orthorhombic K3AgCl4 (space group Cmmm) / MACE-MPA-0 (machine-learned potential) (remark: doubtful: it relaxed to a cell whose proportions differ from the given one's by over 8%; without LO-TO splitting) / maximum zone-center phonon frequency (no LO-TO splitting): 225 1/cm
cubic MnTl12 (space group Im-3) / r2SCAN (remark: without LO-TO splitting) / maximum zone-center phonon frequency (no LO-TO splitting): 78 1/cm
tetragonal MgZn2S2Se (space group I-4m2) / PET-OMAD-S+D3(BJ) (machine-learned potential) (remark: without LO-TO splitting) / maximum zone-center phonon frequency (no LO-TO splitting): 376 1/cm
orthorhombic Ba2Zr2AsP (space group Imma) / PBEsol (remark: without LO-TO splitting) / maximum zone-center phonon frequency (no LO-TO splitting): 277 1/cm
hexagonal ZrAgAl (space group P-6m2) / r2SCAN (remark: without LO-TO splitting) / maximum zone-center phonon frequency (no LO-TO splitting): 311 1/cm
BiSAt (space group P21/m), +3% uniaxial strain along [100] / PET-MAD-S 1.6+D3(BJ) (machine-learned potential) (remark: without LO-TO splitting) / maximum zone-center phonon frequency (no LO-TO splitting): 249 1/cm
MgLaYAl (space group F-43m) / PET-MAD-S 1.6 (machine-learned potential) (remark: without LO-TO splitting) / maximum zone-center phonon frequency (no LO-TO splitting): 211 1/cm
PtPd6Ag (space group Fm-3m) / HSE06 (remark: without LO-TO splitting) / maximum zone-center phonon frequency (no LO-TO splitting): 228 1/cm
tetragonal Mg9InGa2 (space group P4/mmm) / SevenNet-0 (machine-learned potential) (remark: without LO-TO splitting) / maximum zone-center phonon frequency (no LO-TO splitting): 223 1/cm
Ta3Rh5 (space group Cmmm), +0.8% biaxial strain in the (001) plane / MACE-MPA-0 (machine-learned potential) (remark: without LO-TO splitting) / maximum zone-center phonon frequency (no LO-TO splitting): 192 1/cm
orthorhombic TiNb5 (space group Cmmm), at p = 2.5 GPa / r2SCAN (remark: without LO-TO splitting) / maximum zone-center phonon frequency (no LO-TO splitting): 225 1/cm
ZrTiTe4 (space group P2/m) / LDA (remark: without LO-TO splitting) / maximum zone-center phonon frequency (no LO-TO splitting): 255 1/cm
AuAgBr6 (space group R-3) / PBEsol (remark: without LO-TO splitting) / maximum zone-center phonon frequency (no LO-TO splitting): 205 1/cm
tetragonal iridium monosilicide (IrSi) (space group P4/nmm) / HSEsol+SOC (remark: without LO-TO splitting) / maximum zone-center phonon frequency (no LO-TO splitting): 408 1/cm
orthorhombic SrMgZn2F8 (space group Cmmm), (001) biaxial strain, ε = +1.6% / r2SCAN (remark: without LO-TO splitting) / maximum zone-center phonon frequency (no LO-TO splitting): 489 1/cm
TaRh2Al (space group P4/mmm) / PET-OMat-S (machine-learned potential) (remark: without LO-TO splitting) / maximum zone-center phonon frequency (no LO-TO splitting): 331 1/cm
tetragonal CaAgGa2Ge (space group I4mm) / MACE-MPA-0 (machine-learned potential) (remark: without LO-TO splitting) / maximum zone-center phonon frequency (no LO-TO splitting): 204 1/cm
tetragonal VTiRh6 (space group P4/mmm) / PBEsol (remark: without LO-TO splitting) / maximum zone-center phonon frequency (no LO-TO splitting): 260 1/cm
tetragonal Ca2MoInN (space group P4/mmm) / PET-OMat-S (machine-learned potential) (remark: without LO-TO splitting) / maximum zone-center phonon frequency (no LO-TO splitting): 451 1/cm
hexagonal niobium(II) sulfide (NbS) (space group P-6m2), (10-10) biaxial strain, ε = -2% / r2SCAN (remark: without LO-TO splitting) / maximum zone-center phonon frequency (no LO-TO splitting): 383 1/cm
rhombohedral Sc2PbTiO6 (space group R3) / r2SCAN (remark: without LO-TO splitting) / maximum zone-center phonon frequency (no LO-TO splitting): 685 1/cm
tetragonal HfZrCdAg (space group P4mm) / PBEsol (remark: without LO-TO splitting) / maximum zone-center phonon frequency (no LO-TO splitting): 188 1/cm
ScInGa2N4 (space group P3m1), at 4.5 GPa / PBEsol (remark: without LO-TO splitting) / maximum zone-center phonon frequency (no LO-TO splitting): 700 1/cm
Mo2RhNi (space group Pmmm) / MACE-MPA-0 (machine-learned potential) (remark: without LO-TO splitting) / maximum zone-center phonon frequency (no LO-TO splitting): 200 1/cm
CuAu-ordered Ga2PAs / PBEsol (remark: without LO-TO splitting) / maximum zone-center phonon frequency (no LO-TO splitting): 343 1/cm
trigonal Hf2TaSe4Te2 (space group P3m1), uniaxial [1-100] strain of +1%, laterally clamped / rVV10 (remark: without LO-TO splitting) / maximum zone-center phonon frequency (no LO-TO splitting): 215 1/cm
orthorhombic SnGeO4 (space group Pmmm), +4.5% [100] uniaxial strain / PBEsol (remark: without LO-TO splitting) / maximum zone-center phonon frequency (no LO-TO splitting): 824 1/cm
Mg2Pb2SSe3 (space group P3m1) / r2SCAN (remark: without LO-TO splitting) / maximum zone-center phonon frequency (no LO-TO splitting): 322 1/cm
WPd4 (space group R-3m) / PET-OMat-S (machine-learned potential) (remark: without LO-TO splitting) / maximum zone-center phonon frequency (no LO-TO splitting): 206 1/cm
trigonal CdHgZn2Se4 (space group P3m1) / Stillinger-Weber (force field) (remark: without LO-TO splitting) / maximum zone-center phonon frequency (no LO-TO splitting): 321 1/cm
rhombohedral Cu2TeBr6 (space group R-3), +2.4% [1-100] uniaxial strain / rVV10 (remark: without LO-TO splitting) / maximum zone-center phonon frequency (no LO-TO splitting): 195 1/cm
orthorhombic SnHg3Se2Te2 (space group Fmm2) / LDA (remark: without LO-TO splitting) / maximum zone-center phonon frequency (no LO-TO splitting): 142 1/cm